Formula & Space group & Theory & E_form [eV atom⁻¹] \\
\hline
RbTi2As2 & I4/mmm, no. 139 & r²SCAN & -0.83 \\